DFT results

PW6B95-D3(BJ)//ωB97X-D3(BJ) run on gas-phase ligand exchange WH2Cp2 + AlH3 → WH3Cp + AlH2Cp (remark: not checked against measurements; a ground state's spin is unsure; strong spin-orbit coupling is left out) finished: reaction enthalpy ΔHr (298 K) = 252.2 kJ/mol
HSE06 (relaxed in HSE06) run on N on O's site in amorphous In-Zn oxide (In:Zn = 1:5), at an O site originally bonded to Zn at 1.93 Å, Zn at 1.99 Å, Zn at 2.04 Å, Zn at 2.07 Å (remark: a learned potential made the glass; not checked against measurements, and a related check on crystals missed; one site in one model) finished: energy change on filling the oxygen vacancy from ½N2 (charge 0 before and -1 after, Fermi level at the conduction band edge, negative if favourable) = 0.91 eV, energy change on filling the oxygen vacancy from ½N2 (charge +2 before and -1 after, Fermi level at the conduction band edge, negative if favourable) = 1.75 eV
ωB97M-V/SMD//B3LYP-D4 run on Ge–Ge oxidation in Ge(GeH3)2F–GeH3 (Ge cluster model) by HO2⁻(aq), 3 additional explicit water molecules, 1 M etchant, stepwise oxidation (remark: this method missed its lab check) finished: complexation free energy at 25 °C (reactant complex minus separated reactants) = 15.6 kJ/mol, ΔGIM relative to the sum of the isolated reactants (adduct intermediate, T = 25 °C) = -9.5 kJ/mol, ΔG(TS2) vs. separated reactants (Ge–O forming, Ge–Ge and O–O breaking, 25 °C) = 76.2 kJ/mol, G(product complex) − G(separated reactants) at 25 °C = -373.0 kJ/mol
RPBE run on SiO2 (silicon(IV) oxide) (P3121, #152), trigonal α-quartz lattice, stretched along [2-1-10], other strains unconstrained (remark: not checked against measurements; in r2SCAN an instability sets in before the peak; the crystal gives way abruptly) finished: ε_eng at peak tensile stress = 30 %
r2SCAN+rVV10 run on a free-standing (111) film of 5 cation layers cut from polar orthorhombic (Pca21) HfO2, polar axis c, at +1.5% biaxial strain, with 1 × (OH⁻ added on the positive face and H⁺ added on the negative face) per 46 Å² cell (remark: not checked against measurements) finished: mean cation–O bond length for 2-coordinate O on the negatively polarized surface = 2.01 Å, ⟨q_Bader⟩ of O bound to 2 cations at the P− face = -1.28 e, mean cation–O bond length for 3-coordinate O on the negatively polarized surface = 2.16 Å, ⟨q_Bader⟩ of O bound to 3 cations at the P− face = -1.34 e, mean cation–O bond length for 4-coordinate O on the negatively polarized surface = 2.18 Å, ⟨q_Bader⟩ of O bound to 4 cations at the P− face = -1.33 e
harmonic transition-state theory on r2SCAN+rVV10//rev-vdW-DF2 run on elementary step SiClI2* → SiClI* + I* on the Si-terminated (011) surface of PtSi (axes b < a < c) (remark: the same calculation in rev-vdW-DF2 missed its lab check on barriers; a bond is so stretched that an adsorbate may be little more than its pieces; further bonds break past the saddle) finished: log10(k1/s⁻¹), forward step, T = 200 °C = 12.0, log10(k1/s⁻¹), forward step, T = 300 °C = 12.1, log10(k1/s⁻¹), forward step, T = 400 °C = 12.2
HSE06 on r2SCAN geometries run on low-density amorphous structure of InGaZnO4 at 4.75 grams per cubic centimetre, In atom (bonded to 5 O; 3.54 Å from the defect) at an O vacancy (charge +2; the missing O was bonded to 2 In and 1 Zn; nearest metals In at 2.2 Å, Zn at 2.3 Å, In at 2.4 Å, Ga at 3.2 Å and In at 3.5 Å) (remark: such values missed their lab check, which had only other elements; a learned potential made the glass; includes a lasting rearrangement of the glass) finished: C_Q (e²qQ/h) of ¹¹⁵In = 380 MHz
scalar-relativistic MP2 run on isolated N⁰–Cl⁰ atom pair, lowest-energy state found, with respect to the isolated atoms (remark: not checked against measurements) finished: two-body interaction energy at 1.4 Å separation = -1.842 eV